| Compound | Space group | Case | measured | Theory | Remark | Surface energy per unit area [J/m²] |
|---|---|---|---|---|---|---|
| Ru2AlSi | P4/mmm | (110) surface, 4.1 Å film | - | PET-OMAD-S (machine-learned potential) | - | 2.32 |
| LaCu₃Ge₂(101̄0) surface | No. 194 | 7.1 Å thick | - | LDA | doubtful: it includes the strain energy of another functional's geometry | 1.54 |
| Mg₂SSe(100) surface | No. 59 | 5.6 Å thick | - | LDA | doubtful: it includes the strain energy of another functional's geometry | 1.25 |
| SrHOCl | P63mc | (11-20) surface, 4.1 Å film | - | HISS | doubtful: it includes the strain energy of another functional's geometry | 0.44 |
| Ni₂AgSn₄(101̄1) surface | No. 166 | 10.9 Å thick | - | GGA-PBEsol | - | 0.89 |
| FeIr₂Pd(112̄0) surface | No. 160 | 6.7 Å thick | - | HSE | doubtful: it includes the strain energy of another functional's geometry | 2.03 |
| CuGa₂AsSe₂(010) surface | No. 36 | 3.4 Å thick | - | HSE | - | 0.24 |
| Fe₄Rh₅Zn(110) surface | No. 123 | 8.4 Å thick | - | r²SCAN | - | 2.14 |
| TiNbPdZn(110) surface | No. 99 | 5.9 Å thick | - | HISS+SOC | doubtful: it includes the strain energy of another functional's geometry | 1.90 |
| Pd5Ni | P4/mmm | (110) surface, 5.8 Å film | - | LDA | doubtful: it includes the strain energy of another functional's geometry | 2.31 |
| Fe₂Co₂Al₇(010) surface | No. 12 | 3.7 Å thick | - | HSE | doubtful: it includes the strain energy of another functional's geometry | 1.95 |
| Y₈C₄Bi(110) surface | No. 12 | 10.4 Å thick | - | optB88-vdW | doubtful: it includes the strain energy of another functional's geometry | 1.41 |
| Ru5Pt | P-6m2 | (11-20) surface, 8.1 Å film | - | PET-OMAD-S (machine-learned potential) | - | 3.35 |
| YAuCuIn | F-43m | (110) surface, 9.5 Å film | - | HSE | doubtful: it includes the strain energy of another functional's geometry | 1.20 |
| NaCl-type plutonium monoantimonide(001) surface | - | 6.2 Å thick | - | PBEsol+SOC | - | 0.75 |
| In2GaAl2As5 | C2 | (100) surface, 18.5 Å film | - | GGA-PBEsol | - | 0.91 |
| BaRu₂BP(100) surface | No. 107 | 4.0 Å thick | - | PET-OMAD-S (machine-learned potential) | - | 1.75 |
| KNa₂CrO₄(100) surface | No. 121 | 14.4 Å thick | - | r²SCAN | - | 0.51 |
| Sc2InN | Cmcm | (001) surface, 9.0 Å film | - | HSE | doubtful: it includes the strain energy of another functional's geometry | 1.03 |
| FeCoPt₂(100) surface | No. 139 | 5.7 Å thick | - | EAM (force field) | - | 2.61 |
| Pd4Al | P213 | (001) surface, 13.2 Å film | - | GGA-PBEsol | - | 1.86 |
| BaI₂O₆(010) surface | No. 15 | 7.9 Å thick | - | r2SCAN+D3(BJ)-ATM | - | 0.43 |
| bcc vanadium(112̄0) surface | - | 10.7 Å thick | V (bcc, Im-3m): mean surface energy 2.5 J/m² | LDA | doubtful: it includes the strain energy of another functional's geometry | 2.74 |
| CaPt₂AlGe(100) surface | No. 129 | 4.1 Å thick | - | HSE | doubtful: it includes the strain energy of another functional's geometry | 1.04 |